cubic K₃Sb
functional: r2SCAN meta-GGA
compression modulus: 15 GPa

In₈SbAs₇ in No. 216
functional: r²SCAN+rVV10
shear modulus μ: 27 GPa
E: 71 GPa